Relaxed structures from a DFT study of Ga on Si's site near the interface of Si3N4 on the polar faces of Al0.25Ga0.75N

They can include metastable forms and reference structures, such as a clean host or a free molecule. Learned potentials proposed many of the starting structures, and made any amorphous part.

A periodic cell (Al40Ga111H42N292Si99, charge +1), relaxed in HSE06:
584
Lattice="11.0371 11.4701 0 -11.9201 11.4701 0 -0.3003 -0.2072 23.7841" pbc="T T T"
H -4.2 10.315 0.008
H 7.275 10.341 0.063
N -1.714 12.668 0.462
N 9.752 12.665 0.487
N -0.399 18.088 0.511
N 0.029 6.619 0.553
N -2.313 4.407 0.692
N -2.748 15.876 0.676
N 5.626 16.485 0.749
N 0.74 3.51 0.842
N -0.912 9.678 0.828
N -7.177 11.075 0.754
N 6.561 13.445 0.805
N -4.933 13.452 0.794
N -8.094 14.18 0.824
N 3.415 14.169 0.827
N 0.316 14.992 0.841
N -5.836 16.496 0.767
N 1.677 20.365 0.843
N -1.36 21.146 0.833
N -3.182 7.371 0.914
N -6.24 8.04 0.908
N 2.126 8.898 0.891
N 4.317 11.109 0.887
N 2.658 17.27 0.942
N -3.617 18.839 0.927
N 3.095 5.802 0.97
N 5.238 8.045 0.95
N -4.012 10.421 0.993
N 7.469 10.423 1.047
N -10.288 11.879 0.958
N 1.204 11.884 0.963
Ga -3.184 13.97 1.242
Ga -1.344 7.855 1.335
Al -2.229 10.966 1.308
Al 9.253 10.963 1.336
Ga 8.311 13.964 1.261
Ga -1.782 19.321 1.331
Al 0.403 1.67 1.365
Ga -0.529 4.865 1.407
Ga -3.658 5.573 1.437
Ga 1.785 7.05 1.382
Al 0.842 10.186 1.44
Ga -5.386 11.746 1.414
Ga -8.562 12.36 1.432
Al -0.035 13.145 1.359
Ga -6.239 14.659 1.396
Ga 5.261 14.653 1.414
Ga -0.971 16.34 1.392
Ga -4.091 17.043 1.442
Ga 1.343 18.514 1.367
Al 0.394 21.654 1.428
Ga 2.573 4.089 1.456
Al 4.758 6.266 1.464
Ga -4.497 8.633 1.538
Ga -7.583 9.331 1.489
Ga 3.896 9.324 1.549
Ga 6.114 11.756 1.485
Ga 2.913 12.374 1.495
Ga 2.147 15.561 1.451
Al 4.312 17.74 1.452
Ga 6.988 8.626 1.567
N -2.258 10.938 3.225
N -3.133 13.987 3.247
N 0.355 1.75 3.279
N -0.519 4.842 3.314
N -1.384 7.84 3.292
N 0.856 10.08 3.344
N 9.229 10.933 3.251
N -0.087 13.228 3.271
N 8.35 13.983 3.264
N -0.959 16.317 3.304
N -1.817 19.307 3.294
N 0.417 21.542 3.333
N 2.57 4.049 3.403
N -3.662 5.546 3.359
N 4.824 6.326 3.383
N 1.729 7.11 3.38
N -4.537 8.614 3.444
N -7.586 9.321 3.414
N -5.399 11.675 3.362
N 6.094 11.682 3.415
N -8.43 12.422 3.378
N 3.046 12.434 3.42
N -6.264 14.79 3.354
N 5.222 14.791 3.364
N 2.135 15.524 3.397
N -4.097 17.015 3.367
N 4.378 17.798 3.37
N 1.288 18.578 3.364
N 6.951 8.612 3.472
N 3.899 9.322 3.463
Al 3.038 5.824 3.919
Ga -0.941 9.648 3.925
Ga -10.235 11.912 3.919
Ga 1.234 11.92 3.932
Ga -1.83 12.713 3.933
Ga -4.928 13.482 3.924
Al 2.594 17.3 3.921
Ga -1.373 21.111 3.94
Ga 0.801 3.515 3.966
Ga -2.281 4.287 3.951
Ga -0.038 6.605 3.989
Ga -3.157 7.342 3.97
Al -6.269 8.08 4.01
Al 5.219 8.072 4.032
Al 2.134 8.851 4.006
Ga -4.033 10.436 3.961
Ga 7.46 10.43 3.993
Ga -7.138 11.143 4.031
Ga 9.657 12.708 3.953
Ga 6.561 13.49 3.955
Ga -8.02 14.222 3.987
Ga 3.461 14.235 4.003
Ga 0.359 14.994 3.96
Ga -2.721 15.757 3.951
Al -5.833 16.522 3.977
Al 5.642 16.529 3.977
Ga -0.477 18.076 3.994
Ga -3.587 18.806 3.985
Al 1.694 20.32 3.996
Ga 4.347 11.146 4.056
N 2.999 5.836 5.845
N 2.551 17.315 5.848
N -1.384 1.224 5.904
N 0.772 3.54 5.919
N -2.233 4.3 5.899
N -0.039 6.555 5.936
N -3.154 7.359 5.903
N -6.294 8.129 5.889
N 5.196 8.123 5.907
N -9.319 8.849 5.898
N 2.16 8.85 5.903
N -0.954 9.652 5.872
N -4.065 10.456 5.911
N 7.425 10.452 5.94
N -10.229 11.927 5.893
N 1.247 11.937 5.895
N -1.831 12.7 5.884
N -4.936 13.427 5.897
N 6.545 13.433 5.919
N -8.027 14.216 5.929
N 3.452 14.23 5.938
N 0.329 15.02 5.914
N -2.672 15.77 5.902
N -5.812 16.508 5.862
N 5.659 16.515 5.86
N -0.478 18.028 5.945
N -3.584 18.825 5.921
N -1.387 21.116 5.891
N -7.115 11.128 5.981
N 4.37 11.133 6
Ga -2.715 2.5 6.52
Ga 2.567 4.046 6.518
Al -0.5 4.797 6.516
Ga -3.61 5.559 6.492
Ga -6.712 6.323 6.513
Ga 4.773 6.313 6.514
Al 1.718 7.085 6.475
Ga -1.375 7.871 6.515
Ga -4.51 8.645 6.495
Ga 6.98 8.639 6.515
Al -7.591 9.365 6.52
Al 3.897 9.363 6.518
Ga 0.822 10.147 6.529
Ga -2.278 10.92 6.528
Al -5.379 11.684 6.527
Al 6.11 11.683 6.542
Ga -0.067 13.215 6.545
Ga -3.165 13.97 6.51
Ga -6.255 14.726 6.534
Ga 5.225 14.734 6.54
Ga 2.12 15.526 6.524
Al -0.944 16.274 6.527
Ga -4.049 17.025 6.506
Al 1.272 18.564 6.495
Ga -1.812 19.34 6.546
Ga 0.385 1.735 6.559
Ga -10.65 10.143 6.552
Ga 9.213 10.913 6.556
Ga -8.471 12.432 6.563
Ga 3.011 12.439 6.557
N -0.492 4.783 8.41
N -3.657 5.555 8.427
N 1.72 7.083 8.36
N -4.541 8.629 8.44
N -7.566 9.331 8.412
N 3.928 9.331 8.406
N -5.391 11.689 8.433
N 6.101 11.687 8.445
N -0.939 16.264 8.426
N -4.097 17.022 8.445
N 1.271 18.566 8.387
N 0.416 1.7 8.528
N -2.721 2.503 8.46
N 2.609 4.003 8.478
N -6.661 6.318 8.475
N 4.826 6.311 8.472
N -1.385 7.907 8.452
N 6.949 8.623 8.458
N -10.64 10.188 8.526
N 0.836 10.195 8.493
N -2.281 10.92 8.477
N 9.212 10.912 8.509
N -8.502 12.469 8.526
N 2.984 12.478 8.513
N -0.037 13.181 8.509
N -3.169 13.973 8.454
N -6.292 14.753 8.494
N 5.188 14.758 8.496
N 2.16 15.481 8.484
N -1.825 19.378 8.489
Ga -2.284 4.314 9.023
Al -5.376 5.039 9.044
Ga -0.05 6.599 8.993
Ga -3.175 7.361 9.004
Al -6.264 8.096 9.02
Al 5.225 8.084 9.019
Ga -2.729 15.778 9.039
Ga -0.492 18.074 9.042
Ga -3.613 18.824 9.039
Ga -1.39 1.236 9.11
Ga 0.842 3.514 9.125
Ga 3.021 5.81 9.074
Ga -9.332 8.856 9.112
Ga 2.148 8.853 9.052
Ga -0.934 9.691 9.146
Ga -4.062 10.411 9.073
Ga 7.428 10.403 9.095
Ga -7.174 11.134 9.065
Ga 4.311 11.14 9.051
Al 1.271 11.937 9.12
Ga -1.837 12.706 9.095
Ga -4.943 13.469 9.093
Ga 6.541 13.472 9.09
Al -8.025 14.225 9.102
Al 3.451 14.233 9.095
Ga 0.39 14.989 9.127
Al -5.818 16.501 9.058
Ga 2.568 17.289 9.088
Al -10.207 11.922 9.168
Ga -1.364 21.157 9.203
N -2.287 4.322 10.947
N -5.354 5.011 10.938
N -0.037 6.64 10.913
N -3.147 7.385 10.913
N -6.274 8.097 10.908
N 5.21 8.082 10.904
N 2.962 5.843 11.021
N 2.166 8.805 11.002
N -4.057 10.415 11.039
N -7.218 11.049 11.008
N 4.27 11.057 10.995
N 1.244 11.946 11.023
N -1.849 12.757 11.042
N -8.018 14.233 11.003
N 3.457 14.243 10.997
N -2.735 15.774 10.969
N -5.801 16.47 10.956
N 2.508 17.318 11.038
N -0.483 18.113 10.971
N -3.596 18.841 10.954
N -1.409 1.299 11.053
N 0.821 3.502 11.126
N -9.31 8.804 11.083
N 7.432 10.403 11.064
N -10.241 11.921 11.089
N -4.881 13.451 11.068
N 6.598 13.459 11.065
N 0.365 14.968 11.129
N -0.939 9.75 11.153
N -1.369 21.215 11.228
Ga -0.511 4.869 11.51
Ga -6.705 6.287 11.527
Al 3.909 9.269 11.527
Ga -0.966 16.333 11.539
Al 0.354 1.714 11.647
Al -2.686 2.588 11.57
Ga -3.62 5.627 11.578
Ga 4.775 6.277 11.558
Al 1.653 7.076 11.598
Ga -1.388 7.901 11.572
Ga -4.502 8.6 11.553
Ga 6.966 8.589 11.59
Al -7.563 9.269 11.598
Ga -5.462 11.641 11.592
Ga 6.029 11.64 11.584
Al -0.085 13.172 11.625
Al -3.127 14.034 11.584
Ga -6.254 14.697 11.63
Ga 5.225 14.711 11.601
Ga -4.071 17.076 11.607
Ga -1.851 19.369 11.642
Ga 0.92 10.144 11.723
Ga -2.348 11.017 11.718
Ga -8.453 12.437 11.71
Ga 3.023 12.437 11.684
Al 1.206 18.544 11.687
Ga 2.61 4.063 11.774
Ga 9.137 11.03 11.752
Ga 2.149 15.529 11.764
Ga -10.542 10.12 11.868
H 0.244 1.522 13.229
H -0.148 12.911 13.208
H -8.239 12.588 13.287
H 3.229 12.587 13.262
N -2.498 2.968 13.373
N -0.671 5.225 13.439
N -6.475 6.135 13.42
N -4.504 8.294 13.447
N -5.811 11.516 13.432
N 5.712 11.538 13.432
N -2.911 14.363 13.395
N -3.398 5.78 13.498
N 4.992 6.128 13.463
N 1.364 7.199 13.464
N -1.497 7.834 13.469
N 6.926 8.267 13.491
N 4.006 8.721 13.471
N -1.139 16.661 13.473
N -3.867 17.186 13.534
N -2.001 19.267 13.542
N 2.979 4.29 13.648
N -7.436 8.696 13.557
N 1.558 9.94 13.581
N 2.485 15.761 13.65
N 0.907 18.632 13.564
N 5.141 14.653 13.741
N -9.909 9.837 13.818
N -2.877 11.432 13.816
N 8.63 11.497 13.801
N -6.324 14.62 13.754
Si -2.306 4.588 13.924
H -0.003 4.563 13.862
H -7.245 9.631 13.948
H 4.22 9.65 13.865
H 6.104 14.958 13.925
Si -2.764 15.992 13.948
H -0.464 16 13.883
Si -3.085 7.429 13.997
Si -5.996 7.635 14.032
H -5.353 14.883 13.953
Si -0.221 6.867 14.083
Si 5.4 7.654 14.053
Si 2.3 8.463 14.112
Si -0.704 18.308 14.134
Si -3.6 18.841 14.057
Si -7.348 16.139 14.226
Si 4.072 16.178 14.17
H 0.493 2.673 14.304
H -2.157 10.896 14.33
H 0.039 14.069 14.289
Si 1.92 19.816 14.316
H 9.37 11.001 14.356
Si 5.275 12.892 14.433
Si -4.513 11.183 14.486
Si 7.019 11.22 14.491
Si -6.264 12.844 14.477
Si -3.021 13.149 14.588
Si 8.478 13.218 14.55
N 0.588 3.429 14.992
Si 0.994 10.608 14.97
N 0.126 14.814 14.989
Si 2.199 3.952 15.111
Si -10.575 10.612 15.116
Si 1.721 15.379 15.121
N -4.609 12.848 15.162
N 6.899 12.899 15.155
N -10.37 12.281 15.392
N 1.161 12.222 15.456
N -1.243 22.145 15.522
N -2.237 4.343 15.593
N -0.646 10.525 15.553
N -2.704 15.675 15.608
N -5.785 7.658 15.748
N -2.996 7.894 15.705
N 2.912 14.224 15.725
N -8.541 14.262 15.723
N -1.328 1.874 15.772
N -0.356 6.839 15.841
N 5.406 7.837 15.76
N -4.897 10.183 15.788
N 6.683 10.266 15.847
N -7.24 11.981 15.782
N 4.339 12.082 15.764
N -1.745 13.191 15.81
N -3.609 19.252 15.781
N 2.458 8.5 15.881
N 4.182 16.398 15.888
N -0.897 18.244 15.881
Si -0.812 3.5 16.018
N -8.68 8.031 16.006
Si -1.265 14.844 16.026
N -7.189 16.348 15.966
Si 2.686 12.632 16.118
Si -8.88 12.694 16.145
Si -0.069 0.819 16.152
H -2.389 5.142 16.193
N 1.985 5.35 16.194
Si -0.478 12.131 16.185
H -2.884 16.438 16.246
Si -4.44 8.599 16.284
Si 6.883 8.602 16.338
N 1.466 16.695 16.288
N 1.636 9.652 16.373
Si -1.638 7.623 16.727
Si -7.11 7.926 16.734
Si 4.031 8.211 16.746
N -10.223 9.997 16.747
H 6.203 13.803 16.686
Si 4.151 14.906 16.716
Si -6.209 10.877 16.776
Si 5.37 11.008 16.76
Si -2.203 19.025 16.769
H -5.51 13.571 16.94
Si -7.385 14.864 16.863
Si 3.455 5.468 17.04
Si 0.538 5.821 16.997
Si -0.001 17.213 17.009
Si -0.019 9.957 17.083
Si 2.957 16.864 17.075
Si -0.842 21.653 17.137
N 4.35 9.765 17.315
Si -8.98 9.158 17.437
N -7.244 9.578 17.359
N 5.511 14.154 17.364
N -0.359 4.268 17.453
N -0.846 15.652 17.453
N -6.237 13.864 17.597
H -4.63 6.084 17.651
H -5.106 17.479 17.702
N -1.031 8.89 17.818
N 2.333 12.556 17.84
N -9.344 12.883 17.78
N -1.687 20.381 17.771
N -0.149 0.301 17.86
N -2.035 6.468 17.904
N 3.877 6.858 17.92
N -0.297 11.62 17.886
H 1.361 12.205 17.944
N -4.37 8.782 18
N -5.069 11.606 18.026
N 3.145 15.412 18.042
N -2.523 17.86 17.979
N 3.607 18.166 17.952
N 3.48 4.081 18.066
N 6.964 8.829 18.051
N 6.263 11.733 18.183
H -9.9 12.146 18.188
H -2.592 2.178 18.318
H -2.958 13.49 18.252
N 0.142 18.211 18.439
N 0.65 6.785 18.454
Ga 3.043 10.178 18.514
Si -3.502 6.047 18.597
Si -4.082 10.383 18.715
Si -4.003 17.437 18.679
Si 7.273 10.41 18.842
Si 5.622 13.23 18.809
Si 2.446 14.057 18.764
Si -9.258 14.252 18.796
N -1.789 2.243 18.937
Si -1.371 3.928 18.894
N -2.145 13.607 18.854
Si -1.841 15.326 18.887
Si -6.012 12.762 19.006
N -3.066 4.509 19.186
Si -0.879 6.541 19.205
N -9.371 8.839 19.174
N -3.538 15.866 19.232
Si -1.124 0.697 19.267
N -2.448 10.684 19.289
N 8.936 10.708 19.338
Si -1.429 12.104 19.251
Si -1.346 17.947 19.263
Si -1.321 9.32 19.516
Si -1.864 20.766 19.473
Si -4.958 8.148 19.561
Si 6.447 8.151 19.617
N 2.021 8.942 19.574
Si 4.203 6.247 19.651
N 3.843 13.487 19.697
Si 3.842 17.781 19.669
N 1.292 3.049 19.834
N -6.95 11.417 19.788
Si 1.153 18.733 19.767
N -0.528 5.012 19.929
Si 1.586 7.302 19.857
N 4.185 10.757 19.928
N 1.179 14.438 19.882
N -0.905 16.368 19.907
N -8.115 13.779 19.964
N -6.517 16.365 19.992
N 4.989 16.398 20.027
N -3.974 6.857 20.079
N -1.585 7.784 20.146
N -6.566 7.946 20.106
N 2.14 17.333 20.098
N -4.457 18.33 20.1
N 2.535 5.867 20.176
N 4.837 7.83 20.221
N -4.812 9.777 20.154
N -5.529 13.942 20.242
N 6.143 14.102 20.186
N -2.044 19.233 20.176
Si -4.311 4.253 20.311
N 6.669 9.718 20.257
N -9.8 11.793 20.343
Si -4.813 15.501 20.306
Si -9.778 10.065 20.404
N -0.492 21.357 20.403
Si 1.121 4.674 20.491
N 1.754 11.743 20.514
Si 0.793 16.099 20.453
Si -6.695 9.765 20.633
Si 3.444 12.047 20.649
Si -8.165 12.211 20.633
Si -7.033 14.839 20.612
Si 4.57 14.81 20.585
N -0.148 9.912 20.714
Si 1.109 1.604 20.901
Si 1.603 10.02 20.858
H -0.847 22.167 20.925
N -0.518 0.942 20.993
Si 4.493 9.404 20.978
N -0.889 12.473 20.97
Si 0.757 13.046 20.96
H -0.556 10.731 21.16
Si -2.774 7.376 21.314
Si -3.25 18.823 21.327
H -0.306 19.666 21.322
N 0.648 7.335 21.446
H 0.08 8.18 21.408
N 0.249 18.811 21.369
N -8.341 9.897 21.494
Si 7.216 10.019 21.832
Si -4.212 10.098 21.762
N 2.954 9.685 22.019
N -3.519 11.75 21.991
N -4.578 15.785 22.038
N -4.149 4.413 22.058
N 7.895 11.689 22.089
N 0.749 4.809 22.201
N -1.943 6.027 22.22
N -3.289 8.737 22.163
N 8.171 8.675 22.243
N -5.947 10.166 22.231
N 4.061 15.041 22.197
N 0.378 16.275 22.161
N -2.36 17.465 22.18
H -4.332 12.318 22.252
N -7.865 12.414 22.311
N 3.736 12.366 22.305
N -7.421 15.115 22.266
Si -1.699 1.231 22.392
N 1.65 2.284 22.395
N -1.405 3.021 22.392
H -6.15 6.112 22.384
H 5.465 6.132 22.385
N 5.454 9.996 22.369
Si -2.096 12.74 22.376
N 1.254 13.742 22.446
N -1.799 14.507 22.388
Si -0.185 6.219 22.524
H 7.119 12.227 22.49
Si -0.596 17.679 22.47
Si -2.53 4.411 22.713
Si -2.963 15.866 22.689
Si -7.434 10.835 22.789
Si -6.165 16.216 22.799
Si 5.28 16.22 22.786
Si 0.346 3.329 22.904
Si 3.008 13.818 22.904
Si -8.511 13.881 22.889
Si -0.052 14.816 22.905
Si 4.019 10.778 22.956
H -1.24 9.452 23.59
H 1.442 20.153 23.607
H -1.71 20.925 23.596
H -3.531 7.325 23.688
H -6.513 7.884 23.673
H 4.963 7.913 23.717
H 1.958 8.722 23.658
H -3.977 18.833 23.704
